DFT results

Pt<sub>2</sub>Sb<sub>3</sub>Sn in Pm, #6 / r²SCAN / states at the Fermi level 0.23 per eV per atom